formula; space group; system; method; remark; result
Cu8PdMg3; P-4m2, tetragonal; neutral copper monovacancy (VCu) (6-fold site), supercell size: 24 atoms; PBEsol; doubtful: the result may have an error that comes from the set-up or the analysis; average displacement of first-nearest-neighbor atoms away from the defect site -0.058 Å
TiTaAl4; Amm2; neutral Al vacancy (site 3 of 4), 36-atom cell; PBE; -; "average displacement of first-nearest-neighbor atoms away from the defect site -0.028 Å; largest displacement magnitude among host-lattice atoms 0.111 Å"